Computed values

[DFT (r2SCAN)] Zr2SnN (R3m), with the lattice vectors of Ti2SnN: mean nearest-neighbour (NN) spacing = 2.337 Å, average Zr-site bond length (3 nearest neighbors) = 2.171 Å